r2SCAN+rVV10 run on ordered Hg₀.₂₅Zn₀.₇₅Se(010) surface (Pmn2₁, #31), Zn₂Se₂ termination above Se, from the bulk band edges finished: conduction band minimum below the vacuum level = 4.74 eV
PBE0 run on IGZO (P2/m, #10), Si–Ga complex (Si_Ga–Ga_Zn), an ordered alloy finished: binding energy (energy cost of separating the pair) for Ga_Zn[1+] + Si_Ga[1+] -> (Ga_Zn–Si_Ga)[2+] = -0.27 eV